According to r2SCAN meta-GGA, Ag4(SO4)Te (P213) has a magnetic moment of 0.00 μB per atom. According to r2SCAN meta-GGA, Sc5 Si4 (Pnma) (remark: the magnetic order is undecided) has a magnetic moment of 0.15 μB per atom.